According to r²SCAN, Ca₅Pd₄Au (110) in P4/mmm, #123 (film thickness 9.9 Å) has a density of states within about 0.2 eV of the Fermi energy of 0.339 states/eV per atom.

According to HSE06, a thin (001)-oriented layer of MoCo₂ (approximately 8 Å in thickness, {0001}-oriented in the parent hexagonal frame, nickel in place of the outermost cobalt) (remark: doubtful) has a WF of 4.69 eV.

According to LDA, Ni substituting for Ga (site 2 of 2) in β-Ga2Se3 in Cc (8.33% Ni) (remark: doubtful: the moment doesn't fit the electron count, so bands are partly filled on this k-mesh) has a total spin moment per cell of 2.796 μ_B and a highest spin moment of any atom of 1.225 μ_B.

According to PET-MAD-S 1.6 (machine-learned potential), VHfTaC₃ (100) in I4mm, #107 (film thickness 7.8 Å) has a surface energy per unit area of 3.50 J m⁻².